Q: What does r²SCAN give for YTh2MnC3 in P4/mmm?
A: The formation energy from the elements is -0.38 eV atom⁻¹.

Q: What does r2SCAN+U give for LaCu<sub>3</sub>AlTc<sub>3</sub>O<sub>12</sub> in R-3, #148?
A: The formation energy from the elements is -1.97 eV atom⁻¹.

Q: What does r²SCAN give for alpha-MnAs in P6<sub>3</sub>/mmc, #194?
A: The formation energy from the elements is -0.45 eV atom⁻¹.
In experiments on it, the formation enthalpy is -57.3 kJ/mol (kaneite, single crystal, 298.15 K).

Task: estimate the r²SCAN result for Sr<sub>2</sub>CuNiCoFeN<sub>4</sub> in P1, #1.
Answer: formation energy from the elements -0.21 eV atom⁻¹

Task: estimate the r²SCAN result for calcium titanate-type MgAl<sub>2</sub>O<sub>4</sub>.
Answer: formation energy from the elements -3.16 eV atom⁻¹
When MgAl2O4 (spinel, Fd-3m) is measured, the formation enthalpy is -2299.3 kJ/mol (298 K).

Task: estimate the r²SCAN result for Zr12Ti3MnRu8O4 in R-3m.
Answer: formation energy from the elements -1.24 eV atom⁻¹

Task: estimate the r²SCAN result for Cs<sub>4</sub>(CN)I<sub>3</sub> in Cm, #8.
Answer: formation energy from the elements -1.30 eV atom⁻¹

Q: What does r²SCAN give for Ga<sub>2</sub>TiO<sub>2</sub> in Pmma, #51?
A: The formation energy from the elements is -1.61 eV atom⁻¹.

Q: What does r²SCAN give for HfNbNi2 in P-1?
A: The formation energy from the elements is -0.33 eV atom⁻¹.

Q: What does r2SCAN+rVV10 give for MgHg2As2 in P42/nmc?
A: The formation energy from the elements is -0.12 eV atom⁻¹.

Q: What does r2SCAN+U give for LaNiInRuO<sub>6</sub> in P2<sub>1</sub>, #4?
A: The formation energy from the elements is -2.03 eV atom⁻¹.

Task: estimate the r²SCAN result for Y<sub>3</sub>WN<sub>5</sub> in P6<sub>3</sub>mc, #186 (NM calculation).
Answer: formation energy from the elements -1.54 eV atom⁻¹